* cubic InP (F-43m), in tension along [110], other stresses relaxed: DFT-PBEsol (remark: not checked against measurements) engineering tensile strain at the peak stress 20 %
* cubic Mo (Im-3m), in tension along [111], other stresses relaxed: RPBE (remark: not checked against measurements; in r2SCAN an instability sets in before the peak) engineering tensile strain at the peak stress 22.5 %
* SrTiO3 (Pm-3m), cubic perovskite structure, in tension along [111], other stresses relaxed: DFT-PBEsol (remark: not checked against measurements; in r2SCAN the structure is unstable, or nearly so, even before it's strained; another distortion may set in much earlier; earlier instabilities weren't tested) engineering tensile strain at the peak stress 45 %
* cubic ZrN (Fm-3m), in tension along [100], other stresses relaxed: DFT-r2SCAN (remark: not checked against measurements; in r2SCAN an instability sets in before the peak) engineering tensile strain at the peak stress 12.5 %